Simulation summary

At the BLYP level, Pb2SnTiO6 (space group No. 99) shows a theoretical energy gap of 1.19 eV.

At the PBEsol0 level, TiO2 (space group P3221) (+0.75% biaxial strain in the (0001) plane) shows a theoretical energy gap of 5.76 eV. In experiments on TiO2 (TiO2(B)), the band gap is 3.0 eV (n-type).